Q: What does LDA give for neutral Ga on the Al site (site 3 of 3) in Al<sub>3</sub>Ga<sub>3</sub>AsSb<sub>5</sub> [P3m1] (36-atom supercell, referenced to the pure elements) (remark: doubtful: it includes the strain energy of another functional's geometry)?
A: The formation energy is 0.3 eV.

Task: estimate the PBEsol result for Cu<sub>2</sub>Ge<sub>3</sub>O<sub>8</sub> [C2/m] (remark: not the ground state).
Answer: net spin moment 0.2 μ_B/atom

Q: What does HSE06 give for the (100) face of BaPdAlSi2 [I-4m2, #119] (slab thickness = 4.3 Å) (remark: doubtful: it includes the strain energy of another functional's geometry)?
A: The surface energy γ is 0.8 J m-2.

Q: What does PBEsol give for LaZn2As2 [P-3m1]?
A: The computed energy gap is 0.0 eV.